Simulation summary

formula & symmetry & method & result \\
\hline
rhombohedral Sb$_{2}$S$_{2}$Te & R3m & LDA (VWN) & calculated band-gap energy 0.65 eV \\
B4AsP3 & Cm & r²SCAN & m$_{h}$* (harmonic average over directions) 0.331 m₀; maximum zone-centre phonon frequency ω$_{max}$ of the modelled cell 790.8 cm-1; energy of mixing ΔE$_{mix}$ (reference states: BP and BAs, both in space group P63mc) 12.89 meV atom⁻¹ \\
orthorhombic ordered BaSe$_{0.25}$S$_{0.5}$Te$_{0.25}$ & Pmmm & PET-MAD-S 1.6 (machine-learned potential) & volume 36.6 Å³ per atom \\
tetragonal B$_{2}$CTe & I$\bar{4}$2d & HSE06 & average electron effective mass 0.26 m₀ \\